Calculated properties

Crystal & System & Method & Remark & Result \\
\hline
surface reaction N(CH3)2(ads) + N2H4(ads) → HN(CH3)2(ads) + NH2NH(ads) on Mo(321) & - & harmonic transition-state theory on r2SCAN+rVV10//rev-vdW-DF2 & the same calculation in rev-vdW-DF2 missed its lab check on barriers; a much lower path may exist & log10 of the forward rate constant in s⁻¹ (200 °C, per site at unit coverages) 0.3; log10 of the forward rate constant in s⁻¹ (300 °C, per site at unit coverages) 2.4; log10 of the forward rate constant in s⁻¹ (400 °C, per site at unit coverages) 3.9; log10 of the backward rate constant in s⁻¹ (300 °C, per site at unit coverages) 3.5 \\
step in which adsorbed CH3OH and adsorbed Cl react to give adsorbed CH3O and adsorbed HCl on Rh(111) & - & harmonic transition-state theory on optB88-vdW//rev-vdW-DF2 & the same calculation in rev-vdW-DF2 missed its lab check on barriers; only an estimate, as no saddle converged & log10 of the forward rate constant in s⁻¹ (200 °C, per site at unit coverages) -1.0; log10 of the forward rate constant in s⁻¹ (300 °C, per site at unit coverages) 1.5; log10 of the forward rate constant in s⁻¹ (400 °C, per site at unit coverages) 3.3; log10 of the backward rate constant in s⁻¹ (300 °C, per site at unit coverages) 10.6 \\
transfer of one N(CH3)2 group from adsorbed Nb(N(CH3)2)5 to the Si-terminated NbSi2(10-12) surface to leave adsorbed Nb(N(CH3)2)4 & - & harmonic transition-state theory on rev-vdW-DF2 & this method missed its lab check on barriers; an earlier saddle may be higher & log10 of the forward rate constant in s⁻¹ (200 °C) 6.9; log10 of the forward rate constant in s⁻¹ (300 °C) 7.5; log10 of the forward rate constant in s⁻¹ (400 °C) 7.9; log10 of the backward rate constant in s⁻¹ (300 °C, per site at unit coverages) -9.1; log10 of the reaction probability per collision from the gas (300 °C) -2.9 \\
splitting of chemisorbed MoO2Cl into adsorbed MoOCl and an oxygen adatom on Si-terminated Mo5Si3(110) & - & harmonic transition-state theory on rev-vdW-DF2 & this method missed its lab check on barriers; the saddle has no imaginary mode on a rigid slab & log10 of the forward rate constant in s⁻¹ (200 °C) 9.6; log10 of the forward rate constant in s⁻¹ (300 °C) 10.4; log10 of the forward rate constant in s⁻¹ (400 °C) 10.9; log10 of the backward rate constant in s⁻¹ (300 °C, per site at unit coverages) 7.2 \\
reaction Ru(C2H5)Cp(CO)2* → Ru(C2H5)(CO)2* + (Cp)* on Ru(10-15) & - & harmonic transition-state theory on optB88-vdW//rev-vdW-DF2 & the same calculation in rev-vdW-DF2 missed its lab check on barriers; an earlier saddle may be higher; only an estimate, as no saddle converged & log10 of the forward rate constant in s⁻¹ (200 °C) 7.5; log10 of the forward rate constant in s⁻¹ (300 °C) 8.6; log10 of the forward rate constant in s⁻¹ (400 °C) 9.3; log10 of the backward rate constant in s⁻¹ (300 °C, per site at unit coverages) -9.2; log10 of the reaction probability per collision from the gas (300 °C) 0.0 \\
reaction AlH(N(CH3)2)2* → AlH(N(CH3)2)* + N(CH3)2* on Al-terminated Al3Ti(110) & - & harmonic transition-state theory on RPBE//rev-vdW-DF2 & - & log10 of the forward rate constant in s⁻¹ (200 °C) 4.4; log10 of the forward rate constant in s⁻¹ (300 °C) 6.1; log10 of the forward rate constant in s⁻¹ (400 °C) 7.3; log10 of the backward rate constant in s⁻¹ (300 °C, per site at unit coverages) 6.7; log10 of the reaction probability per collision from the gas (300 °C) -1.1 \\
splitting of chemisorbed CH3Cl into adsorbed CH3 and a chlorine adatom on Si-terminated CoSi2(111) & - & harmonic transition-state theory on rev-vdW-DF2 & this method missed its lab check on barriers & log10 of the forward rate constant in s⁻¹ (200 °C) 1.5; log10 of the forward rate constant in s⁻¹ (300 °C) 3.3; log10 of the forward rate constant in s⁻¹ (400 °C) 4.5; log10 of the backward rate constant in s⁻¹ (300 °C, per site at unit coverages) -7.4; log10 of the reaction probability per collision from the gas (300 °C) -8.7 \\
reaction Ru(tmm)(CO)3* → Ru(CO)3* + tmm* on Al-terminated RuAl(100) & tmm: trimethylenemethane & harmonic transition-state theory on r2SCAN+rVV10//rev-vdW-DF2 & the same calculation in rev-vdW-DF2 missed its lab check on barriers; DFT didn't follow the whole path & log10 of the forward rate constant in s⁻¹ (200 °C) 9.4; log10 of the forward rate constant in s⁻¹ (300 °C) 10.0; log10 of the forward rate constant in s⁻¹ (400 °C) 10.5; log10 of the backward rate constant in s⁻¹ (300 °C, per site at unit coverages) -14.4; log10 of the reaction probability per collision from the gas (300 °C) 0.0 \\
reaction Mo((CH3)3CNH)((CH3)3CN)(NH3)* → Mo((CH3)3CNH2)((CH3)3CN)(NH2)* on Mo/N-terminated β-Mo2N(001) & - & harmonic transition-state theory on optB88-vdW//rev-vdW-DF2 & the same calculation in rev-vdW-DF2 missed its lab check on barriers; the program warned about an electronic state; further bonds break past the saddle & log10 of the forward rate constant in s⁻¹ (200 °C) 0.9; log10 of the forward rate constant in s⁻¹ (300 °C) 3.0; log10 of the forward rate constant in s⁻¹ (400 °C) 4.4; log10 of the backward rate constant in s⁻¹ (300 °C) 4.3 \\
reaction IrO(cod)* → Ir(cod)* + O* on Ir(111) & cod: 1,5-cyclooctadiene & harmonic transition-state theory on optB88-vdW//rev-vdW-DF2 & the same calculation in rev-vdW-DF2 missed its lab check on barriers & log10 of the forward rate constant in s⁻¹ (200 °C) 12.5; log10 of the forward rate constant in s⁻¹ (300 °C) 12.6; log10 of the forward rate constant in s⁻¹ (400 °C) 12.7; log10 of the backward rate constant in s⁻¹ (300 °C, per site at unit coverages) 9.7 \\
reaction TiCpCl* → TiCl* + (Cp)* on Si-terminated C54-TiSi2(111) & - & harmonic transition-state theory on r2SCAN+rVV10//rev-vdW-DF2 & the same calculation in rev-vdW-DF2 missed its lab check on barriers; the saddle is mainly another motion than the bond's breaking & log10 of the forward rate constant in s⁻¹ (200 °C) -1.1; log10 of the forward rate constant in s⁻¹ (300 °C) 1.5; log10 of the forward rate constant in s⁻¹ (400 °C) 3.3 \\
step in which adsorbed CH3CH and adsorbed O react to give adsorbed CH2CH and adsorbed OH on Co(0001) & - & harmonic transition-state theory on r2SCAN+rVV10//rev-vdW-DF2 & the same calculation in rev-vdW-DF2 missed its lab check on barriers & log10 of the forward rate constant in s⁻¹ (200 °C, per site at unit coverages) 2.1; log10 of the forward rate constant in s⁻¹ (300 °C, per site at unit coverages) 3.9; log10 of the forward rate constant in s⁻¹ (400 °C, per site at unit coverages) 5.2; log10 of the backward rate constant in s⁻¹ (300 °C, per site at unit coverages) 2.9 \\
SiHCl3* → SiHCl2* + Cl* on the Si-terminated (10-11) surface of hexagonal MoSi2 & - & harmonic transition-state theory on optB88-vdW//rev-vdW-DF2 & the same calculation in rev-vdW-DF2 missed its lab check on barriers; the saddle is mainly another motion than the bond's breaking; further bonds break past the saddle & log10 of the forward rate constant in s⁻¹ (200 °C) 7.7; log10 of the forward rate constant in s⁻¹ (300 °C) 8.4; log10 of the forward rate constant in s⁻¹ (400 °C) 8.9; log10 of the backward rate constant in s⁻¹ (300 °C, per site at unit coverages) 3.1; log10 of the reaction probability per collision from the gas (300 °C) -3.3 \\
the reaction Al(CH2CHCH2)(N(CH3)2)2* → Al(CH2CHCH2)(N(CH3)2)* + N(CH3)2* on Al/Ir-terminated IrAl(110) & - & harmonic transition-state theory on optB88-vdW//rev-vdW-DF2 & the same calculation in rev-vdW-DF2 missed its lab check on barriers & log10 of the forward rate constant in s⁻¹ (200 °C) 3.1; log10 of the forward rate constant in s⁻¹ (300 °C) 4.9; log10 of the forward rate constant in s⁻¹ (400 °C) 6.2; log10 of the backward rate constant in s⁻¹ (300 °C, per site at unit coverages) 8.0; log10 of the reaction probability per collision from the gas (300 °C) 0.0 \\
reaction Pt(MeCp)(CH3)3* → Pt(MeCp)(CH2)(CH3)2* + H* on Si-terminated PtSi(011) (axes b < a < c) & - & harmonic transition-state theory on RPBE//rev-vdW-DF2 & - & log10 of the forward rate constant in s⁻¹ (200 °C) -3.6; log10 of the forward rate constant in s⁻¹ (300 °C) -0.8; log10 of the forward rate constant in s⁻¹ (400 °C) 1.2; log10 of the backward rate constant in s⁻¹ (300 °C, per site at unit coverages) -7.5; log10 of the reaction probability per collision from the gas (300 °C) -20.1 \\
dissociation of adsorbed CH2NH2 to adsorbed CH2 and NH2 on N-terminated ε-TaN(10-11) & - & harmonic transition-state theory on optB88-vdW//rev-vdW-DF2 & the same calculation in rev-vdW-DF2 missed its lab check on barriers & log10 of the forward rate constant in s⁻¹ (200 °C) 4.3; log10 of the forward rate constant in s⁻¹ (300 °C) 5.9; log10 of the forward rate constant in s⁻¹ (400 °C) 7.1; log10 of the backward rate constant in s⁻¹ (300 °C, per site at unit coverages) -7.5 \\
SiCl2CH3(ads) → SiClCH3(ads) + Cl(ads) on CoSi(100) with mixed Co/Si termination & - & harmonic transition-state theory on RPBE//rev-vdW-DF2 & - & log10 of the forward rate constant in s⁻¹ (200 °C) 11.1; log10 of the forward rate constant in s⁻¹ (300 °C) 11.5; log10 of the forward rate constant in s⁻¹ (400 °C) 11.8; log10 of the backward rate constant in s⁻¹ (300 °C, per site at unit coverages) 13.1 \\
elementary step SiCl2CH3* + * → CH3* + SiCl2* on Cu(111) & - & harmonic transition-state theory on RPBE//rev-vdW-DF2 & - & log10 of the forward rate constant in s⁻¹ (200 °C) -1.6; log10 of the forward rate constant in s⁻¹ (300 °C) 0.8; log10 of the forward rate constant in s⁻¹ (400 °C) 2.6; log10 of the backward rate constant in s⁻¹ (300 °C, per site at unit coverages) 8.9 \\
splitting of chemisorbed CH3CH into adsorbed CH3C and a hydrogen adatom on Si-terminated Mo3Si(110) & - & harmonic transition-state theory on RPBE//rev-vdW-DF2 & - & log10 of the forward rate constant in s⁻¹ (200 °C) 9.0; log10 of the forward rate constant in s⁻¹ (300 °C) 9.7; log10 of the forward rate constant in s⁻¹ (400 °C) 10.2; log10 of the backward rate constant in s⁻¹ (300 °C, per site at unit coverages) 11.8 \\
reaction Ni(dmap)2* + H* → Ni(dmap)* + Hdmap* on Ni(111) & Hdmap: 1-dimethylamino-2-propanol, dmap: 1-dimethylamino-2-propoxide & harmonic transition-state theory on RPBE//rev-vdW-DF2 & the saddle is only one stage's, and another may be higher; DFT didn't follow the whole path & log10 of the forward rate constant in s⁻¹ (200 °C, per site at unit coverages) 3.2; log10 of the forward rate constant in s⁻¹ (300 °C, per site at unit coverages) 5.0; log10 of the forward rate constant in s⁻¹ (400 °C, per site at unit coverages) 6.3; log10 of the backward rate constant in s⁻¹ (300 °C, per site at unit coverages) 3.4 \\
CH3N(CH)CCH2(ads) → CH3N(CH)CCH(ads) + H(ads) on CoAl(110) with mixed Al/Co termination & - & harmonic transition-state theory on optB88-vdW//rev-vdW-DF2 & the same calculation in rev-vdW-DF2 missed its lab check on barriers & log10 of the forward rate constant in s⁻¹ (200 °C) 10.6; log10 of the forward rate constant in s⁻¹ (300 °C) 11.1; log10 of the forward rate constant in s⁻¹ (400 °C) 11.4; log10 of the backward rate constant in s⁻¹ (300 °C, per site at unit coverages) 4.6 \\
N transfer from adsorbed HfNCl2 to the Hf/N-terminated HfN(100) surface to give HfCl2* and N* & - & harmonic transition-state theory on r2SCAN+rVV10//rev-vdW-DF2 & the same calculation in rev-vdW-DF2 missed its lab check on barriers; the program warned about an electronic state & log10 of the forward rate constant in s⁻¹ (200 °C) -19.8; log10 of the forward rate constant in s⁻¹ (300 °C) -14.1; log10 of the forward rate constant in s⁻¹ (400 °C) -10.1; log10 of the backward rate constant in s⁻¹ (300 °C, per site at unit coverages) 6.0 \\
the reaction N(CH3)2* → CH3NCH2* + H* on Al-terminated Al3Ta(110) & - & harmonic transition-state theory on RPBE//rev-vdW-DF2 & - & log10 of the forward rate constant in s⁻¹ (200 °C) 0.6; log10 of the forward rate constant in s⁻¹ (300 °C) 2.9; log10 of the forward rate constant in s⁻¹ (400 °C) 4.5; log10 of the backward rate constant in s⁻¹ (300 °C, per site at unit coverages) 12.2 \\
splitting of chemisorbed CH3CH(CH3)N into adsorbed CH3C(CH3)N and a hydrogen adatom on Si-terminated NiSi2(111) & - & harmonic transition-state theory on optB88-vdW//rev-vdW-DF2 & the same calculation in rev-vdW-DF2 missed its lab check on barriers & log10 of the forward rate constant in s⁻¹ (200 °C) 9.0; log10 of the forward rate constant in s⁻¹ (300 °C) 9.8; log10 of the forward rate constant in s⁻¹ (400 °C) 10.5; log10 of the backward rate constant in s⁻¹ (300 °C, per site at unit coverages) 4.6 \\